[GGA-PBEsol] CrFe3Ir4 (I4/mmm, No. 139) (remark: doubtful): density of states within about 0.2 eV of the Fermi energy = 1.093 states/eV per atom, spin polarisation of the electronic states near the Fermi level = -12.50 %, modulus of rigidity (Hill average) = 172.1 GPa, polycrystalline Young's modulus (Hill) = 419.8 GPa, second-order elastic constant C11 = 412.5 GPa, second-order elastic constant C12 = 170.3 GPa
[HSE12s] Zr3W3N4 (C2), (100) surface, 7.8 Å film: density of states within about 0.2 eV of the Fermi energy = 0.313 states/eV per atom
[GGA-PBEsol] IrCu3 (P4/nmm, No. 129), (100) surface, t_film = 4.0 Å: density of states within about 0.2 eV of the Fermi energy = 0.652 states/eV per atom
[HSE] Fe3Pt2Ni (P4/mmm, No. 123): density of states within about 0.2 eV of the Fermi energy = 0.466 states/eV per atom, spin polarisation of the electronic states near the Fermi level = -56.06 %, maximum local spin moment = 3.418 μ_B